Simulation summary

RPBE gives the (010) surface of Hf3BN2 in Immm a H adsorption energy (RPBE) of -0.37 eV, a N adsorption energy (RPBE) of -0.92 eV and a RPBE adsorption energy difference E_ads(H) − E_ads(N) of 0.55 eV.
RPBE predicts that the (100) surface of Ca4Hg3Sb in I4/mmm has a H adsorption energy (RPBE) of -0.33 eV, a S adsorption energy (RPBE) of -2.04 eV and a RPBE adsorption energy difference E_ads(H) − E_ads(S) of 1.71 eV.
RPBE predicts that the (112) surface of TiWNi6 in P4/mmm has a H adsorption energy (RPBE) of -0.52 eV.
RPBE predicts that the (001) surface of In3Sn in C2/m (remark: relaxed again to a volume 9% larger than its try's) has a H adsorption energy (RPBE) of 0.85 eV, a RPBE adsorption energy of OH of 0.40 eV and a RPBE adsorption energy difference ΔE_H − ΔE_OH of 0.45 eV.
RPBE predicts that the (100) surface of Cd3ZnS4 in P-43m has a H adsorption energy (RPBE) of 0.83 eV.
RPBE predicts that the (102) surface of ErAgAs2 in P4/nmm has a H adsorption energy (RPBE) of 0.02 eV.
RPBE predicts that the (211) surface of FeB-type hafnium monosilicide (slab: large) has a H adsorption energy (RPBE) of -0.84 eV.
RPBE predicts that the (0001) surface of Bi4GeTe7 in P-3m1 has a H adsorption energy (RPBE) of 0.71 eV.
RPBE predicts that the (10-110) surface of Dy5Se4 in R-3m has a H adsorption energy (RPBE) of -0.66 eV.
RPBE gives the (103) surface of ZrNi2Si2 in I4/mmm a H adsorption energy (RPBE) of -0.02 eV.
RPBE gives the (102) surface of famatinite-type Cu3AsSe4 a H adsorption energy (RPBE) of -0.15 eV, a RPBE adsorption energy of OOH of 4.083 eV and a RPBE adsorption energy difference ΔE_H − ΔE_OOH of -4.24 eV.
RPBE predicts that Li2CdSnSe4 in Pna21 (remark: relaxed again to a volume 10% larger than its try's) has a H adsorption energy (RPBE) of 0.76 eV.
RPBE gives the (10-10) surface of La3AgGeSe7 in P63 a H adsorption energy (RPBE) of 0.66 eV.
RPBE predicts that the (111) surface of PrNiB4 in I4/mmm has a H adsorption energy (RPBE) of -0.66 eV.
RPBE gives the (0001) surface of Zr3N in R-3c (slab: large) a H adsorption energy (RPBE) of -1.04 eV.
RPBE predicts that the (101) surface of ZrFeSi in Pnma has a H adsorption energy (RPBE) of -0.972 eV.
RPBE predicts that the (210) surface of MgZn4Se5 in I-4 has a H adsorption energy (RPBE) of 1.86 eV.
RPBE gives the (111) surface of Cr3Pd13 in Amm2 a H adsorption energy (RPBE) of -0.40 eV.
RPBE gives the (001) surface of FeGaAl in P4/nmm (slab: large) a H adsorption energy (RPBE) of -0.271 eV.
RPBE predicts that the (001) surface of AuCd-type MoPt has a H adsorption energy (RPBE) of -0.34 eV, a S adsorption energy (RPBE) of -2.075 eV and a RPBE adsorption energy difference E_ads(H) − E_ads(S) of 1.73 eV.
RPBE predicts that the (100) surface of Tm5IrSb2 in Pbam has a H adsorption energy (RPBE) of -0.78 eV, a RPBE adsorption energy of OH of -2.20 eV and a RPBE adsorption energy difference ΔE_H − ΔE_OH of 1.42 eV.
RPBE gives the (010) surface of Nb4As3 in Cmcm a H adsorption energy (RPBE) of -0.33 eV.
RPBE predicts that Nb2Tc in I4/mmm has a H adsorption energy (RPBE) of -0.69 eV, a S adsorption energy (RPBE) of -2.91 eV and a RPBE adsorption energy difference E_ads(H) − E_ads(S) of 2.21 eV.
RPBE predicts that the (100) surface of Gd3AlO in Pm-3m has a H adsorption energy (RPBE) of -0.75 eV.
RPBE predicts that the (101) surface of GdIrGe in Pnma has a H adsorption energy (RPBE) of -0.62 eV, a RPBE adsorption energy of CO of -2.005 eV and a RPBE adsorption energy difference ΔE_H − ΔE_CO of 1.38 eV.
RPBE gives the (221) surface of Mn3Pd5 in Cmmm a H adsorption energy (RPBE) of -0.33 eV.
RPBE predicts that the (001) surface of Mn2FePb3 in Cmmm has a H adsorption energy (RPBE) of -0.61 eV, a N adsorption energy (RPBE) of -0.57 eV and a RPBE adsorption energy difference E_ads(H) − E_ads(N) of -0.037 eV.
RPBE predicts that the (112) surface of NbPd6Al in P4/mmm (slab: large) has a H adsorption energy (RPBE) of -0.36 eV, a S adsorption energy (RPBE) of -1.822 eV and a RPBE adsorption energy difference E_ads(H) − E_ads(S) of 1.46 eV.
RPBE predicts that the (211) surface of LaNi4As2 in P42/mnm has a H adsorption energy (RPBE) of -0.55 eV, a RPBE adsorption energy of CH3 of 0.73 eV and a RPBE adsorption energy difference ΔE_H − ΔE_CH3 of -1.28 eV.
RPBE gives the (100) surface of PdAs2 in Pa-3 a H adsorption energy (RPBE) of 0.13 eV, an O adsorption energy (RPBE) of 1.35 eV and a RPBE adsorption energy difference E_ads(H) − E_ads(O) of -1.22 eV.
RPBE gives the (100) surface of Hf4BN3 in Pm-3m a H adsorption energy (RPBE) of -0.22 eV, a S adsorption energy (RPBE) of -1.71 eV and a RPBE adsorption energy difference E_ads(H) − E_ads(S) of 1.49 eV.
RPBE gives the (001) surface of Ti4BN2 in C2/m (slab: large) a H adsorption energy (RPBE) of -1.221 eV.